Within transition-state theory on ωB97M-V//r2SCAN+rVV10, the reaction O-H* + HfCl4 → O-HfCl3* + HCl at a full inhibitor layer of CF3C2H4SH (bound by CF3C2H4SH + OH* → C3H4SF3* + H2O; 3.3 per nm²) on a-HfO₂ with a surface OH coverage of 6.7 per nm² (surface cell area 1.19 nm², p = 10 Pa) (remark: not checked against measurements; an unconfirmed saddle; one patch of a glass that a learned potential made; the separated products may be too high; with estimated vibrations) is found to have a log10 of the net rate per site in s⁻¹, ignoring competing reactions (150 °C) of 4.2, a log10 of the net rate per site in s⁻¹, ignoring competing reactions (250 °C) of 4.1 and a log10 of the net rate per site in s⁻¹, ignoring competing reactions (350 °C) of 4.1.

Within r2SCAN+rVV10, the reaction Ru(cymene)(chd·H)* + H2 → RuH(cymene)* + chd·H2 on amorphous SiO₂ with 4.1 OH per nm², functionalized through O-H* + Ru(cymene)(chd) → O-Ru(cymene)(chd·H)*, chd = cyclohexadiene (1.45 nm² supercell) (remark: a structure isn't fully relaxed; one patch of a glass that a learned potential made; the precursor's own reaction is doubtful; the slab has a lower form) is found to have a H-C distance at the transition state (a bond that the reaction forms) of 1.59 Å, a Ru-H distance at the transition state (a bond that the reaction forms) of 1.63 Å, a H-H distance at the transition state (a bond that the reaction breaks) of 1.13 Å and a lower bound on the transition state's imaginary frequency of 914 cm-1.

Within optB88-vdW//r2SCAN+rVV10, the reaction Mo(cht)(CO)3 → Mo(cht)(CO)2* + CO* (and then CO leaves to the gas; Mo(cht)(CO)3 = tricarbonyl(cycloheptatriene)molybdenum) at a full inhibitor layer of bis(dimethylamino)dimethylsilane (bound by SiMe2(NMe2)2 → SiC4H12N* + C2H6N*; 1.1 per nm²), less one molecule per cell, on clean (100) surface of TiN (1.78 nm² supercell) (remark: not checked against measurements) is found to have a reaction energy (from the separated reactants to the adsorbed products) of -2.07 eV and a reaction energy (from the separated reactants to the separated products) of -1.11 eV.

The reaction C2H5O* + H2O → EtOH + OH* at a full inhibitor layer of ethanol (bound by EtOH + OH* → C2H5O* + H2O; 5.7 per nm²) on native cobalt oxide, modelled as wurtzite CoO(0001) with 5.7 bridging OH/nm² (surface cell area 1.40 nm², p = 10 Pa) was studied in transition-state theory on r2SCAN+rVV10 (remark: this method missed its lab check on layers' densities and losses; includes a rearrangement of the surface; the reference surface relaxed to a lower form), where its Arrhenius activation energy of the reaction from the adsorbed state (250 °C) equals 0.52 eV, its log10 of the prefactor of the reaction from the adsorbed state in s⁻¹ (250 °C) equals 13.4 and its log10 of the rate constant of the reaction from the adsorbed state in s⁻¹ (250 °C) equals 8.4.

The reaction Hf(NO3)4 → HfN4O12* (with its ring open) at a full inhibitor layer of aniline (bound by aniline → C6H6N* + ½ H2; 2.7 per nm²) on bare W(110) (1.48 nm² cell, gas at 10 Pa) was studied in transition-state theory on optB88-vdW//r2SCAN+rVV10 (remark: not checked against measurements; from a constrained structure, not a true saddle; the inhibitors move aside, over an unknown barrier; with estimated vibrations), where its log10 of the reverse rate constant in s⁻¹ (250 °C) equals -8.7 and its log10 of the reaction probability per collision (250 °C) equals 0.0.

Within transition-state theory on rev-vdW-DF2//r2SCAN+rVV10, H2 adsorbed on a full inhibitor layer of 1,3-dimethylimidazol-2-ylidene (bound by IMe → C5H7N2* + ½ H2; 3.8 per nm²) on bare Ru(0001) (1.57 nm² cell) (remark: r2SCAN+rVV10 missed its lab check on layers' densities and losses) is found to have a log10 of the rate constant of molecular desorption in s⁻¹ (150 °C) of 12.6, a log10 of the rate constant of molecular desorption in s⁻¹ (250 °C) of 12.6, a log10 of the rate constant of molecular desorption in s⁻¹ (350 °C) of 12.5 and a log10 of the rate constant of molecular desorption in s⁻¹ (450 °C) of 12.4.

The reaction [C5H4N]* + Ru(chd)(CO)3 → [C5H4N]Ru(chd)(CO)2* + CO (Ru(chd)(CO)3 = tricarbonyl(1,3-cyclohexadiene)ruthenium) at a full inhibitor layer of pyridine (bound by pyridine → C5H4N* + ½ H2; 4.7 per nm²), less one molecule per cell, on clean (111) facet of Cu (surface cell area 1.48 nm², p = 10 Pa) was studied in transition-state theory on rev-vdW-DF2//r2SCAN+rVV10 (remark: not checked against measurements; from a constrained structure, not a true saddle; the final products' energy is unknown; with estimated vibrations), where its log10 of the net rate per site in s⁻¹, ignoring competing reactions (150 °C) equals -34.1, its log10 of the net rate per site in s⁻¹, ignoring competing reactions (250 °C) equals -27.6 and its log10 of the net rate per site in s⁻¹, ignoring competing reactions (350 °C) equals -23.2.

Within transition-state theory on optB88-vdW//r2SCAN+rVV10, MoO2Cl2 adsorbed on bare β-Mo2N(001) (surface cell area 1.44 nm², p = 10 Pa) (remark: not checked against measurements; its electronic state is in doubt; r2SCAN+rVV10's magnetism here may be an artefact; the slab has a lower form) is found to have a log10 of the equilibrium fractional coverage by the intact molecule, ignoring reactions (250 °C) of 0.0.

Within transition-state theory on r2SCAN+rVV10, HfCl4 adsorbed on a full inhibitor layer of butanethiol (bound by BuSH → C4H9S* + ½ H2; 5.0 per nm²), less one molecule per cell, on Mo(110), with half a layer of O in threefold hollows (2×1) (1.82 nm² cell, gas at 10 Pa) (remark: not checked against measurements; the reference layer relaxed to a lower form; with estimated vibrations) is found to have a log10 of the equilibrium fractional coverage by the intact molecule, ignoring reactions (250 °C) of -9.2.

The reaction Ru(dmbd)(CO)3 → Ru(dmbd)(CO)2* + CO (Ru(dmbd)(CO)3 = tricarbonyl(2,3-dimethylbutadiene)ruthenium) on β-Si3N4(0001) with 6.0 Cl and 6.0 NH per nm² (1.50 nm² cell, gas at 10 Pa) was studied in transition-state theory on HSE06-D3(BJ)//r2SCAN+rVV10 (remark: r2SCAN+rVV10 missed its lab check on sticking probabilities), where its log10 of the net rate per site in s⁻¹, ignoring competing reactions (150 °C) equals -14.5, its log10 of the net rate per site in s⁻¹, ignoring competing reactions (250 °C) equals -11.8, its log10 of the net rate per site in s⁻¹, ignoring competing reactions (350 °C) equals -9.9 and its log10 of the net rate per site in s⁻¹, ignoring competing reactions (450 °C) equals -8.6.

Within HSE06-D3(BJ)//r2SCAN+rVV10, the reaction Ru(EtCp)2 → C14H17Ru* + H* (by C-H scission; Ru(EtCp)2 = bis(ethylcyclopentadienyl)ruthenium) at a full inhibitor layer of aniline (bound by aniline + OH* → C6H6N* + H2O; 2.7 per nm²), less one molecule per cell, on amorphous MoO₃ with an OH density of 4.1 nm⁻², as a model of native Mo oxide (1.46 nm² supercell) (remark: not checked against measurements; a structure isn't fully relaxed; one patch of a glass that a learned potential made) is found to have a reaction energy (from the separated reactants to the adsorbed products) of -0.25 eV.